When Fe on the Sc site in ordered Sc0.125Al0.875N (space group Cm, no. 8) (ordered phase of the alloy) is calculated with DFT (r2SCAN), the Bader charge of the Fe atom (defect charge +3) is 1.56 e, the Bader charge of the Fe atom (defect charge +1) is 1.55 e, the Bader charge of the Fe atom (defect charge 0) is 1.52 e and the Bader charge of the Fe atom (defect charge -1) is 1.17 e.
When a Fe interstitial in ordered Ga0.125Al0.875N (space group Cm, no. 8) (ordered phase of the alloy) is calculated with DFT (r2SCAN), the Bader charge of the Fe atom (defect charge +3) is 1.00 e, the Bader charge of the Fe atom (defect charge +2) is 0.69 e, the Bader charge of the Fe atom (defect charge +1) is 0.37 e, the Bader charge of the Fe atom (defect charge 0) is -0.04 e and the Bader charge of the Fe atom (defect charge -1) is -0.44 e.
When Fe on the Al site in aluminum nitride is calculated with DFT (r2SCAN), the Bader charge of the Fe atom (defect charge +2) is 1.57 e, the Bader charge of the Fe atom (defect charge +1) is 1.55 e, the Bader charge of the Fe atom (defect charge 0) is 1.53 e and the Bader charge of the Fe atom (defect charge -1) is 1.17 e.
We ran r2SCAN+rVV10 on Fe on the Ga site in gallium antimonide (remark: this charge state isn't settled) and found that its Bader charge of the Fe atom (defect charge 0) is 0.55 e.
We ran DFT (r2SCAN) on Fe on Al's site in YAl3N4 (space group Cm) (an ordered alloy, on the 2a site with 4 N neighbours at a mean 1.96 Å) and found that its Bader charge of the Fe atom (defect charge +3) is 1.48 e, its Bader charge of the Fe atom (defect charge +2) is 1.48 e, its Bader charge of the Fe atom (defect charge +1) is 1.46 e, its Bader charge of the Fe atom (defect charge 0) is 1.44 e and its Bader charge of the Fe atom (defect charge -1) is 1.07 e.
We ran r2SCAN+rVV10 on Fe on the B site in hexagonal boron nitride (remark: this charge state isn't settled) and found that its Bader charge of the Fe atom (defect charge +2) is 1.53 e and its Bader charge of the Fe atom (defect charge +1) is 1.43 e.
When free-standing 2H-MoS2 ML with Fe at one Mo site and an H atom adsorbed beside it is calculated with hybrid DFT (HSE06) (remark: such sites, shapes and spins missed their lab check), the Bader charge of the Fe atom (charge 0) is 0.89 e, the distance from the H atom to its nearest neighbour, S (charge 0) is 1.35 Å, the height of the H atom above the sheet's outer atomic plane (charge 0) is 1.12 Å, the Bader charge of the H atom (charge 0) is 0.01 e, the net spin moment (charge -1) is 2 μB and the distance from the Fe atom to its nearest neighbour, S (charge -1) is 2.22 Å.
We ran DFT (r2SCAN) on Fe on Ti's site in tetragonal BaTiO3 (space group P4mm) (remark: the perfect host is probably unstable at 0 K) and found that its Bader charge of the Fe atom (defect charge +1) is 1.92 e, its Bader charge of the Fe atom (defect charge 0) is 1.87 e, its Bader charge of the Fe atom (defect charge -1) is 1.82 e and its Bader charge of the Fe atom (defect charge -2) is 1.51 e.